Computed values

When Rb2InGaAs2O (Cm) is calculated with r2SCAN, the formation energy per atom is -0.95 eV atom⁻¹.
When Y6BS5 (C2/m) is calculated with r2SCAN+SOC (remark: doubtful: it includes the strain energy of another functional's geometry), the formation energy per atom is -2.08 eV atom⁻¹.
When Zr2Mo3Ir (P6_3/mmc) is calculated with MS-B86bl (remark: doubtful: it includes the strain energy of another functional's geometry), the formation energy per atom is -0.36 eV atom⁻¹.
When TiRuO4 (P2_1/c) is calculated with MACE-MPA-0 (machine-learned potential), the formation energy per atom is -2.11 eV atom⁻¹.
When MnIrCoAl (F-43m) is calculated with HSE06 (remark: doubtful: it includes the strain energy of another functional's geometry), the formation energy per atom is -0.58 eV atom⁻¹.
We ran r2SCAN on Be2MgZnGe4N8 (Pm) (remark: doubtful: two programs disagree under PBEsol) and found that its formation energy per atom is -0.57 eV atom⁻¹.
When AuAg3 (Cmcm) is calculated with rMS-RPBEl (remark: doubtful: it includes the strain energy of another functional's geometry), the formation energy per atom is -0.03 eV atom⁻¹.
When TaCo6Al5 (Cmmm) is calculated with MACE-MPA-0 (machine-learned potential), the formation energy per atom is -0.55 eV atom⁻¹.